Simulation summary

When AsGeLa$_{4}$Te$_{2}$ [P2/m] is calculated with PET-MAD-S 1.6 (machine-learned potential), the G$_{H}$ is 31.31 GPa, the Hill Young's modulus E$_{H}$ is 78.18 GPa, the ν$_{H}$ is 0.248, the polycrystalline longitudinal elastic wave velocity v$_{l}$ is 3.904 km/s, the transverse wave speed c$_{T}$ in a polycrystalline solid is 2.259 km/s and the elastic-constant Debye temperature T$_{D}$ is 234.1 K.
We ran r2SCAN on CV2 [P-3m1] (+1% biaxial strain in the (11-20) plane) (remark: doubtful: the average over energy may be far from the value at the Fermi level itself, and can even change the other way) and found that its mean density of states in a window of roughly ±0.2 eV centred on E$_{F}$ is 0.413 states/eV per atom.
When ordered In$_{0.75}$Ga$_{0.25}$As$_{0.25}$Sb$_{0.75}$ [R3m] is calculated with BEEF-vdW, the mean atomic volume is 33.9 Å³/atom.
We ran HSE06 on Cd$_{3}$SeSnTe$_{3}$ [Amm2] and found that its longest Cd–neighbour distance in the first coordination sphere is 2.987 Å.
We ran r2SCAN on Hf$_{2}$Ir$_{5}$Mn [Amm2] and found that its heat of formation is -0.78 eV per atom.
We ran LDA on CaSe$_{2}$Y [R$\bar{3}$m] (+3% (0001) biaxial strain) and found that its mean density of states in a window of roughly ±0.2 eV centred on E$_{F}$ is 0.386 states/eV per atom, its Fermi velocity averaged over the Fermi surface is 6.120 10⁵ m/s, its strain energy E$_{s}$ is 13.96 meV atom⁻¹ and its average in-plane stress (tensile positive) is 3.156 GPa.
We ran HSE06 on Zr4Au4AlGa3 [P-43m] (+3% uniaxial strain along [001]) and found that its density is 9.306 g/cc, its average nearest-neighbour interatomic distance is 2.715 Å, its distance from zirconium to the closest atom in its first coordination shell is 2.715 Å, its longest Zr–neighbour distance in the first coordination sphere is 2.740 Å and its average transverse strain is -1.010 %.
We ran HSE03 on GdH$_{2}$I$_{4}$La [C2/m] and found that its net spin moment is 0.88 μB per atom.